DFT results

silver thioaluminate (space group Pna2₁, #33), (100) facet, slab thickness = 9.9 Å by HSE06 → EA 3.72 eV
Cu₄Pt (space group I4/m, #87), (001) facet, slab thickness = 5.5 Å by PBEsol (remark: doubtful: the k-mesh, or the interpolation on it, may be too coarse) → work function Φ 5.04 eV
NiCdRb₂F₆ (space group Fm3̄m, #225), substitutional iron impurity at the nickel site, sublattice concentration 1/4 by TM (remark: not the ground state) → total magnetization of the cell 10 μ_B, largest atomic spin magnetic moment 3.741 μ_B
CuCo (space group P3m1, #156) by PBEsol → a-axis lattice constant 2.473 Å, c lattice constant 28.71 Å
NiAs-type CuSn, substitutional palladium impurity at the tin site, doped with 12.5% palladium by r2SCAN-L → electronic density of states near the Fermi level (within about 0.4 eV) 0.368 states/eV per atom
MnNa₂H₆ (space group Fm3̄m, #225) by PBEsol → bulk modulus B 22 GPa
Zn₄Cu₄Ca (space group I4/m, #87) by PET-MAD-S 1.6 (machine-learned potential) (remark: without LO-TO splitting) → highest phonon wavenumber at q = 0 (without LO–TO splitting) 281 cm⁻¹
PbCdO₃ (space group R3̄, #148), (0001) facet, slab thickness = 10.0 Å by r2SCAN → VBM depth below vacuum 6.64 eV
MnSr₂TeO₆ (space group I4/m, #87) by r2SCAN+rVV10 (remark: not the ground state) → cell volume per atom 12.8 Å3/atom
ordered Cu₂Si₀.₅Ge₀.₅S₃ (space group P1, #1) by HSE06 → alloy formation enthalpy from the Cc parent compounds Cu₂SiS₃ and Cu₂GeS₃ 0.492 meV/atom
In₃SbSe₂ (space group I4/mmm, #139) by MS-PBEl (remark: doubtful) → electronic density of states near the Fermi level (within about 0.4 eV) 0.288 states/eV per atom
In₂Na₂GeSe₆ (space group Cc, #9), substitutional aluminum impurity at the germanium site, sublattice concentration 1/4 by DD-RSH-CAM → calculated max. energy gap near EF 1.602 eV, total magnetization of the cell 1 μ_B, largest atomic spin magnetic moment 0.295 μ_B; vs lab value: undoped In2Na2GeSe6 (monoclinic, Cc): band gap = 2.47 eV
GaZr₄Si (space group I422, #97), neutral silicon vacancy, vs. pure elements, 24 atoms/cell by HSE06 (remark: doubtful: it includes the strain energy of another functional's geometry) → formation energy 3.65 eV
ordered Cd₀.₇₅Hg₀.₂₅S₀.₅Te₀.₅ (space group Amm2, #38), substitutional gold impurity at the cadmium site (site 1 of 2), sublattice concentration 1/12 by PBEsol → calculated energy gap between occupied and unoccupied states 0.000 eV
Bi₃Te₂S (space group P3̄m1, #164), substitutional chlorine impurity at the tellurium site (6-fold site), sublattice concentration 1/12 by r2SCAN+D3(BJ)-ATM (remark: doubtful) → total magnetization of the cell 0.333 μ_B, largest atomic spin magnetic moment 0.033 μ_B
ordered Sc₀.₂₅Ga₀.₂₅Al₀.₅N (space group Cmmm, #65), neutral aluminum-on-gallium antisite defect, 32 atoms/cell by r2SCAN → calculated max. energy gap near EF 2.525 eV, calculated energy gap between occupied and unoccupied states 2.525 eV